Within B2GP-PLYP-D3(BJ)//ωB97X-D3(BJ), the gas-phase dissociation MoCl5(SMe) → MoCl4(SMe) + Cl (remark: not checked against measurements) is found to have a bond dissociation energy at 0 K of 1.05 eV.
the gas-phase dissociation TiPhCl3 → TiCl3 + Ph was studied in PBE0-D3(BJ)//ωB97X-D3(BJ) (remark: not checked against measurements), where its bond dissociation energy at 0 K equals 2.57 eV.
the gas-phase dissociation CClI3 → CI3 + Cl was studied in PBE0-D3(BJ)//ωB97X-D3(BJ) (remark: not checked against measurements), where its bond dissociation energy at 0 K equals 2.71 eV.
Within ωB97M-V//ωB97X-D3(BJ), the gas-phase dissociation ZrBr2 → ZrBr + Br (remark: not checked against measurements; a ground state's spin is unsure) is found to have a bond dissociation energy at 0 K of 4.61 eV.
the unimolecular gas-phase decomposition of WO(NH2)2 to WO(NH2) + NH2 was studied in CCSD(T)//ωB97X-D3(BJ) (remark: not checked against measurements; some of this molecule's thresholds have a large triples correction), where its bond dissociation energy at 0 K equals 4.62 eV.
Within ωB97M-V//ωB97X-D3(BJ), H atom loss from gaseous C2H5I to form CH2ICH2 (parent molecule: iodoethane) (remark: not checked against measurements) is found to have a bond dissociation energy at 0 K of 4.07 eV.
Within r2SCAN-D4//ωB97X-D3(BJ), the unimolecular gas-phase decomposition of ReO2(OH) to ReO2 + OH (remark: not checked against measurements) is found to have a bond dissociation energy at 0 K of 5.17 eV.
Within B2GP-PLYP-D3(BJ)//ωB97X-D3(BJ), Br atom loss from gaseous SiBrI to form SiI (remark: not checked against measurements) is found to have a bond dissociation energy at 0 K of 3.57 eV.